Computed values

tetragonal Mo1 Nb1 Ta1 W1 (I4/mmm), -1.5% biaxial strain in the (001) plane, other dimensions held by DFT (PBEsol) -> lowest optical phonon at the zone centre (negative if imaginary) 128.2 cm⁻¹
monoclinic In1 S1 Sb3 Te5 (Pm) by MACE-MPA-0+D3(BJ) (machine-learned potential) -> lowest optical phonon at the zone centre (negative if imaginary) 38.17 cm⁻¹
trigonal Cu3 Na1 S2 (P-3m1) by PET-OMAD-S (machine-learned potential) -> lowest optical phonon at the zone centre (negative if imaginary) -33.44 cm⁻¹
yuanjiangite (AuSn) by r2SCAN meta-GGA -> lowest optical phonon at the zone centre (negative if imaginary) 48.96 cm⁻¹, resistivity from phonons at 300 K (in the basal plane) 10.78 μΩ cm, resistivity from phonons at 300 K (along c) 14.86 μΩ cm, electron-phonon coupling constant λ 0.541, electrons' mean free path at 300 K 9.765 nm [expt.: resistivity 11.1 μΩ cm (298 K), resistivity 10 μΩ cm (nickel arsenide structure, 298 K, approximate)]
Hf3S2Se2Te2 (P3m1), -2.25% biaxial strain in the (0001) plane by rVV10 -> lowest optical phonon at the zone centre (negative if imaginary) 16.82 cm⁻¹
orthorhombic Fe1 Ni4 Rh1 (Amm2) by DFT (PBEsol) -> lowest optical phonon at the zone centre (negative if imaginary) 149.9 cm⁻¹
orthorhombic Cs3 F1 H2 (Immm), +0.75% biaxial strain in the (001) plane by DFT (PBEsol) -> lowest optical phonon at the zone centre (negative if imaginary) 38.22 cm⁻¹, mean electronic relative permittivity 2.971, long-wavelength refractive index (mean over directions) 1.724
trigonal Ge1 S1 Sn2 Te2 (P3m1), at 4 GPa by r2SCAN meta-GGA -> lowest optical phonon at the zone centre (negative if imaginary) 56.70 cm⁻¹
In4AlPAs4 (R3m) by PBEsol0 -> lowest optical phonon at the zone centre (negative if imaginary) 36.14 cm⁻¹
Sn2Ge3 (R3m) by PET-OMAD-S (machine-learned potential) (remark: metallic, and in good metals electrons carry most of the heat; the lattice part leaves out scattering by electrons, so may be too high) -> lowest optical phonon at the zone centre (negative if imaginary) 28.53 cm⁻¹, mean lattice thermal conductivity at 300 K 11.32 W/(m K), lattice thermal conductivity across the c axis at 300 K 12.62 W/(m K), mean lattice thermal conductivity at 300 K with a single isotope of each element 11.94 W/(m K)
orthorhombic Cd1 In6 W3 Zn2 (Fmmm) by r2SCAN meta-GGA -> lowest optical phonon at the zone centre (negative if imaginary) 54.34 cm⁻¹
rhombohedral Ga2 Se3 Te1 Tl2 (R3m), +2.4% biaxial strain in the (0001) plane, other dimensions held by r²SCAN+D3(BJ) -> lowest optical phonon at the zone centre (negative if imaginary) 14.93 cm⁻¹
orthorhombic Cu1 Na1 Se1 (Cmcm), at 2 GPa by r²SCAN+D3(BJ)-ATM -> lowest optical phonon at the zone centre (negative if imaginary) 52.92 cm⁻¹, mean electronic relative permittivity 6.145, long-wavelength refractive index (mean over directions) 2.479
trigonal Ge1 Si1 (P3m1), +4.5% biaxial strain in the (0001) plane by DFT (PBEsol) -> lowest optical phonon at the zone centre (negative if imaginary) 55.87 cm⁻¹
tetragonal Ir1 Pt1 Rh2 (I-4m2) by DFT (PBEsol) -> lowest optical phonon at the zone centre (negative if imaginary) 149.3 cm⁻¹
monoclinic Ge5 Si3 (Pm) by MACE-MPA-0 (machine-learned potential) -> lowest optical phonon at the zone centre (negative if imaginary) 77.69 cm⁻¹
tetragonal Ge7 Si1 (P-4m2), -3% uniaxial strain along [110] by PET-OMAD-S (machine-learned potential) -> lowest optical phonon at the zone centre (negative if imaginary) 65.41 cm⁻¹
hexagonal Cd1 Pb1 S1 Se1 (P-6m2) by HSE06 hybrid DFT -> lowest optical phonon at the zone centre (negative if imaginary) 26.07 cm⁻¹
L12 TiPt3 (Pm-3m) by MEAM (force field) -> lowest optical phonon at the zone centre (negative if imaginary) 126.0 cm⁻¹
tetragonal In1 Y2 Zn1 (P4/mmm), -1.2% uniaxial strain along [001] by HSE06 hybrid DFT -> lowest optical phonon at the zone centre (negative if imaginary) 104.5 cm⁻¹
orthorhombic As1 Ca2 Cd2 Cl1 S2 (Imm2), on the lattice of Ca2Mg2AsS2Cl by DFT (PBEsol) -> lowest optical phonon at the zone centre (negative if imaginary) 11.86 cm⁻¹
monoclinic K1 Li1 Mg1 O2 (C2/m) by DFT (PBEsol) -> lowest optical phonon at the zone centre (negative if imaginary) 63.40 cm⁻¹
tetragonal Ca1 Cu1 Ni1 P2 (I-4m2) by PET-OMat-S (machine-learned potential) -> lowest optical phonon at the zone centre (negative if imaginary) 107.5 cm⁻¹
tetragonal Fe7 Ga1 (I4/mmm), -1.5% biaxial strain in the (110) plane by r2SCAN meta-GGA -> lowest optical phonon at the zone centre (negative if imaginary) 144.9 cm⁻¹